{"compound": "clean (0001) face of hexagonal-phase La2O3", "system": "reaction La* + WCl6(g) → [1 W in La's place, with 3 Cl adsorbed]* + LaCl3(g) at a top La atom (originally bonded to 6 O), A = 1.20 nm² per surface cell", "method": "r2SCAN+rVV10", "remark": "not checked against measurements", "reaction energy of the conversion [eV]": -6.02}
{"compound": "clean bixbyite Sc2O3(111)", "system": "reaction Sc* + TaCl5(g) → [1 Ta in Sc's place, with 2 Cl adsorbed]* + ScCl3(g) at a top Sc atom (originally bonded to 5 O), A = 1.67 nm² per surface cell", "method": "HSE06-D3(BJ)//r2SCAN+rVV10", "remark": "not checked against measurements", "reaction energy of the conversion [eV]": -3.61}